Simulation summary

We ran GGA-PBEsol on double perovskite BiLuSr2O6 and found that its formation enthalpy is -2.52 eV atom⁻¹.
When Sn2Se3 [P-3m1] is calculated with HSE06+D3(BJ) (remark: doubtful: it includes the strain energy of another functional's geometry), the formation enthalpy is -0.42 eV atom⁻¹.
We ran HSE on Pb8Ru [P-62m] and found that its formation enthalpy is 0.07 eV atom⁻¹.
When B3AlNAs2P [Amm2] is calculated with r²SCAN, the formation enthalpy is -0.29 eV atom⁻¹.
When MoW4Nb [Amm2] is calculated with HSE (remark: doubtful: it includes the strain energy of another functional's geometry), the formation enthalpy is -0.06 eV atom⁻¹.
When CuYOSe [P4/nmm] is calculated with SevenNet-0 (machine-learned potential), the formation enthalpy is -1.98 eV atom⁻¹.
When Li8Te3SeO16 [P2] is calculated with SOGGA (remark: doubtful: it includes the strain energy of another functional's geometry), the formation enthalpy is -1.56 eV atom⁻¹.
When a free-standing 2D crystal of AlCrSe3 [Cmc21] (1 ML) is calculated with rVV10, the formation enthalpy is -0.60 eV atom⁻¹.